[r2SCAN] cubic silicon in Fd-3m, Se substituting for Si at the 30° Shockley partial, Burgers vector 1/6⟨112⟩, line along ⟨110⟩, glide plane (111), core structure: glide set, with its core atoms paired along the line, one defect per 15.4 Å of line: shortest bond length of Se at the dislocation core in the 0 charge state = 2.34 Å, q_Löwdin(Se) at the dislocation core, defect charge q = 0 = -0.11 e, distance r from the core center, most stable site, charge state 0 = 1.4 Å, excess Voronoi volume of its most stable site in the clean dislocation core, for charge state 0 = 8.2 %